Simulation summary

Ga5AlP5As (Cm), (001)-plane biaxial strain: -1%; GFN1-xTB (tight binding); strain energy: 1.587 meV atom⁻¹; average in-plane stress (σ_xx + σ_yy)/2 (tensile > 0): -1.089 GPa